We ran r2SCAN+U and HSE06 on Ba2CoO6U (space group Fm-3m) and found that its frequency of the most intense IR-active phonon is 550 cm-1, its maximum IR mode intensity is 4533 km/mol, its summed IR intensity ΣI_IR is 8028 km/mol and its highest longitudinal-optic (LO) polar mode frequency is 675 cm-1.

When Bi2O7Y2 (space group Cm) is calculated with r2SCAN, the frequency of the most intense IR-active phonon is 412 cm-1, the maximum IR mode intensity is 1074 km/mol, the summed IR intensity ΣI_IR is 9194 km/mol and the highest longitudinal-optic (LO) polar mode frequency is 645 cm-1.

When SrPt(PO4)2 (space group C2/c) is calculated with r2SCAN, the frequency of the most intense IR-active phonon is 886 cm-1, the maximum IR mode intensity is 3281 km/mol, the summed IR intensity ΣI_IR is 9841 km/mol and the highest longitudinal-optic (LO) polar mode frequency is 1195 cm-1.

We ran r2SCAN on KInP2S7 (space group C2) and found that its frequency of the most intense IR-active phonon is 567 cm-1, its maximum IR mode intensity is 870 km/mol, its summed IR intensity ΣI_IR is 3832 km/mol and its highest longitudinal-optic (LO) polar mode frequency is 631 cm-1.

When GaTe (space group R3m) is calculated with r2SCAN+rVV10 and r2SCAN, the frequency of the most intense IR-active phonon is 181 cm-1, the maximum IR mode intensity is 184 km/mol, the summed IR intensity ΣI_IR is 201 km/mol and the highest longitudinal-optic (LO) polar mode frequency is 287 cm-1.

When 2H β-GaSe is calculated with r2SCAN+rVV10 and r2SCAN, the frequency of the most intense IR-active phonon is 213 cm-1, the maximum IR mode intensity is 259 km/mol, the summed IR intensity ΣI_IR is 279 km/mol and the highest longitudinal-optic (LO) polar mode frequency is 252 cm-1.

When GeLu2O5 (space group P21/c) is calculated with r2SCAN, the frequency of the most intense IR-active phonon is 379 cm-1, the maximum IR mode intensity is 817 km/mol, the summed IR intensity ΣI_IR is 5382 km/mol and the highest longitudinal-optic (LO) polar mode frequency is 858 cm-1.

When Al2NiO4 (space group Imma) is calculated with PBEsol+U, the frequency of the most intense IR-active phonon is 472 cm-1, the maximum IR mode intensity is 848 km/mol, the summed IR intensity ΣI_IR is 5030 km/mol and the highest longitudinal-optic (LO) polar mode frequency is 801 cm-1.

When ClO8PPr4 (space group Pmn21) is calculated with r2SCAN, the frequency of the most intense IR-active phonon is 341 cm-1, the maximum IR mode intensity is 1612 km/mol, the summed IR intensity ΣI_IR is 10639 km/mol and the highest longitudinal-optic (LO) polar mode frequency is 1075 cm-1.

When BaO8PdV2 (space group P-3) is calculated with r2SCAN, the frequency of the most intense IR-active phonon is 716 cm-1, the maximum IR mode intensity is 10274 km/mol, the summed IR intensity ΣI_IR is 13745 km/mol and the highest longitudinal-optic (LO) polar mode frequency is 954 cm-1.

When CrS4Sb (space group C2/m) is calculated with r2SCAN+rVV10 and PBEsol+U, the frequency of the most intense IR-active phonon is 280 cm-1, the maximum IR mode intensity is 437 km/mol, the summed IR intensity ΣI_IR is 1735 km/mol and the highest longitudinal-optic (LO) polar mode frequency is 381 cm-1.

We ran r2SCAN+U and HSE06 on CoO6Sr4 (space group R-3c) and found that its frequency of the most intense IR-active phonon is 247 cm-1, its maximum IR mode intensity is 1302 km/mol, its summed IR intensity ΣI_IR is 6827 km/mol and its highest longitudinal-optic (LO) polar mode frequency is 564 cm-1.

When O7PSr2V (space group Cm) is calculated with r2SCAN, the frequency of the most intense IR-active phonon is 842 cm-1, the maximum IR mode intensity is 1577 km/mol, the summed IR intensity ΣI_IR is 8562 km/mol and the highest longitudinal-optic (LO) polar mode frequency is 1132 cm-1.

We ran r2SCAN+rVV10 and r2SCAN on Ba2GaS5Y (space group Cmc21) and found that its frequency of the most intense IR-active phonon is 195 cm-1, its maximum IR mode intensity is 522 km/mol, its summed IR intensity ΣI_IR is 3449 km/mol and its highest longitudinal-optic (LO) polar mode frequency is 395 cm-1.

When CaF6NiSr (space group P-31c) is calculated with r2SCAN+U and HSE06, the frequency of the most intense IR-active phonon is 348 cm-1, the maximum IR mode intensity is 1186 km/mol, the summed IR intensity ΣI_IR is 2050 km/mol and the highest longitudinal-optic (LO) polar mode frequency is 489 cm-1.

When Bi4GeSTe6 (space group P-3m1) is calculated with r2SCAN+rVV10 and r2SCAN, the frequency of the most intense IR-active phonon is 46 cm-1, the maximum IR mode intensity is 5649 km/mol, the summed IR intensity ΣI_IR is 9526 km/mol and the highest longitudinal-optic (LO) polar mode frequency is 225 cm-1.